Calculated properties

- Na4AgCl5 (space group Immm), -1.5% uniaxial strain along [010]: DFT-LDA electron effective mass m* 0.41 m_e
- Ta3SbO10 (space group #6): DFT-LDA electron effective mass m* 0.64 m_e
- BaPbZr2O6 (space group #25), uniaxial [001] strain of +3%, laterally clamped: r2SCAN meta-GGA electron effective mass m* 0.69 m_e
- Ga3PAs2 (space group #156): DFT (PBEsol) electron effective mass m* 0.13 m_e
- In4TeSe2S (space group P3m1): PBE+D3(BJ) electron effective mass m* 0.07 m_e
- boron nitride (space group #194): rVV10 electron effective mass m* 0.56 m_e
- BaMgTe2O7 (space group Ama2), +1.5% uniaxial strain along [100]: DFT (PBE) electron effective mass m* 1.16 m_e
- CdZnSiTe4 (space group #40): DFT (PBE) electron effective mass m* 0.68 m_e
- ZrTi3O8 (space group #65), sheared by +1.5% between the [100] and [010] axes: RPBE (remark: doubtful) electron effective mass m* 1.05 m_e
- YInAl2N4 (space group #8), fixed YInGa2N4 cell: vdW-DF2 electron effective mass m* 0.18 m_e
- Mg2LuTaO6 (space group #123): r2SCAN meta-GGA electron effective mass m* 0.27 m_e
- KScHf2O6 (space group #38): DFT (PBE) (remark: doubtful) electron effective mass m* 2.29 m_e
- GaAlO3 (space group #155): DFT-LDA electron effective mass m* 0.33 m_e
- SrCa3Zn2N4 (space group #38), ε_biax = -0.75% in the (001) plane: DFT-LDA (remark: doubtful) electron effective mass m* 0.34 m_e
- ZrSSe, ultrathin sheet, both in-plane lattice constants changed by -0.8%: WC electron effective mass m* 0.37 m_e
- Ta3SbN4O4 (space group Cm): r2SCAN meta-GGA electron effective mass m* 1.65 m_e